First-principles data

formula & space group & case & lab value & method & result \\
\hline
ZrSn3S4Se4 & P3m1, No. 156 & - & - & r2SCAN+D3(BJ) & formation energy -0.77 eV/atom \\
wurtzite ZnO & P63mc, No. 186 & +3.6% shear strain between [1-100] and [11-20] & unstrained ZnO (hexagonal, P63mc): band gap 3.3 eV & LDA & calculated smallest direct gap 0.679 eV \\
NaSnCl3 & R3c, No. 161 & - & - & r2SCAN & mean electronic relative permittivity 3.027; long-wavelength refractive index (mean over directions) 1.740; birefringence (extraordinary less ordinary index) -0.015 \\
CoRu3Sn8 & P422, No. 89 & - & - & BEEF-vdW & density of states within about 0.4 eV of the Fermi level 0.726 states/eV per atom \\
CdZn3S2Se2 & R3m, No. 160 & - & - & LDA & hole mass (harmonic mean over directions) 0.296 m_e \\
GeTiO4 & Cmmm, No. 65 & on the lattice of GeSiO4 & - & LDA & calculated band gap 1.42 eV \\
MgMoN2 & P63/mmc & +3% biaxial strain in the (10-10) plane & - & vdW-DF3-opt1 & energy relative to the unstrained cell 28.45 meV/atom; mean in-plane stress, positive in tension 15.19 GPa \\
AgPF6 & Fm-3m & - & - & optB88-vdW & volume 17.3 Å³/atom \\